{"compound": "ZrMoN2", "space_group": "Pnma", "system": "(102) surface", "method": "r²SCAN", "surface energy γ [J m-2]": 2.15}
{"compound": "intermetallic Nb5Ir", "space_group": "Cmmm", "method": "r²SCAN", "formation enthalpy [eV/atom]": -0.30}
{"compound": "PbBi2Po2S2", "space_group": "R-3m", "method": "r2SCAN+rVV10", "theoretical density [g/cm3]": 8.47, "formation energy with respect to competing phases [meV atom⁻¹]": -1, "cohesion energy [eV/atom]": 3.13}
{"compound": "ordered Mg0.0625Cd0.6875Zn0.25Se", "space_group": "I-42m", "method": "r2SCAN+rVV10", "bulk modulus [GPa]": 57}
{"compound": "intermetallic Y3Pd2 (0001) surface", "space_group": "R-3", "method": "r²SCAN", "WF [eV]": 3.16}
{"compound": "ordered ZrSn0.25Si1.75", "space_group": "P-1", "method": "r²SCAN", "mean atomic volume [A^3/atom]": 17.6}
{"compound": "calcium bismuth oxide Ca4Bi2O9", "space_group": "P-3c1", "method": "r2SCAN+rVV10", "formation enthalpy [eV/atom]": -2.31}
{"compound": "MnPdAs", "space_group": "F-43m", "method": "r²SCAN", "maximum atomic magnetic moment μ_max [μB]": 4.10, "magnetization [T]": 0.92, "unsigned degree of spin polarisation at E_F [%]": 49, "min(E_non-FM) − E_FM [meV per magnetic atom]": 113}
{"compound": "CeCo2GeC", "space_group": "Cmcm", "method": "r²SCAN", "calculated bandgap energy [eV]": 0.00}
{"compound": "La4Bi2O9", "space_group": "P1", "system": "carriers: electrons", "method": "HSE", "smallest HSE06 direct gap between the first and second conduction bands near the band edge (up to 5 eV) [eV]": 0.24}
{"compound": "Nb2C", "space_group": "Pnma", "system": "(212) surface", "method": "r2SCAN+rVV10", "WF [eV]": 3.75}
{"compound": "intermetallic Pd5In3", "space_group": "Pbam", "method": "r²SCAN", "bulk modulus [GPa]": 143}
{"compound": "ordered CaZr0.75Ti0.25V2O8", "space_group": "I-42m", "system": "treated as non-magnetic", "method": "r²SCAN", "theoretical density [g/cm3]": 3.91, "cohesion energy [eV/atom]": 6.30}
{"compound": "Tl3SiTe3 (11-1) surface", "space_group": "P-1", "method": "r2SCAN+rVV10", "surface energy γ [J m-2]": 0.32}
{"compound": "scandium bismuth telluride Sc4Bi3Te", "space_group": "Cmmm", "system": "interstitial F atom (F_i)", "method": "r2SCAN+rVV10", "ΔV_rel(F_i) [Å^3]": 8.7, "change in total cell magnetisation on addition of one fluorine atom [μB]": 0.00}
{"compound": "intermetallic Co7Ni", "space_group": "Fm-3m", "system": "isolated Ru solute atom", "method": "r²SCAN", "ΔH_sol(Ru) [eV]": 0.53, "E_sol(Ru) at the solubility limit [eV]": 0.53, "change in supercell volume due to one Ru atom [Å^3]": 4.6}
{"compound": "sodium nickel oxide NaNi3O5", "space_group": "P2_1/m", "method": "r²SCAN", "elastic shear modulus [GPa]": 69, "Young's modulus [GPa]": 175}
{"compound": "indium gallium nitride InGa2N3", "space_group": "Cmc2_1", "method": "G0W0 from r2SCAN", "calculated QP gap at the G0W0 level [eV]": 2.32}
{"compound": "Ni2SiO4 olivine", "system": "neutral Ni vacancy defect (VNi)", "method": "r2SCAN+U", "change in total supercell magnetisation on introducing a vacancy [μB]": 3.98}
{"compound": "ordered Mg0.75Zn0.25S", "space_group": "Pm-3m", "method": "HSE", "calculated smallest direct band-gap energy E_g,dir [eV]": 1.40}
{"compound": "Cu8Ga", "space_group": "I4/mmm", "system": "(211) surface", "method": "r2SCAN+rVV10", "WF [eV]": 4.53}
{"compound": "ZrGeSb", "space_group": "P4/nmm", "method": "GGA-PBEsol", "elastic shear modulus [GPa]": 81, "Young's modulus [GPa]": 196}
{"compound": "intermetallic Zr4Au3", "space_group": "I4/mmm", "method": "r2SCAN, harmonic", "lowest zone-centre optical mode frequency calculated with r2SCAN (negative if imaginary) [cm^-1]": 59, "highest q = 0 phonon frequency from the analytic part of the r2SCAN dynamical matrix [cm^-1]": 215, "lowest cell-doubling phonon frequency (r2SCAN, negative if imaginary) [cm^-1]": 32, "largest imaginary phonon frequency (r2SCAN, given as negative, 0 if none) [cm^-1]": 0, "highest frequency in the r²SCAN phonon dispersion [cm^-1]": 230, "⟨ω_ph⟩ (r2SCAN) [cm^-1]": 125}
{"compound": "Sr3Pd7B2", "space_group": "R-3m", "system": "(0001) surface", "method": "r²SCAN", "WF [eV]": 2.35}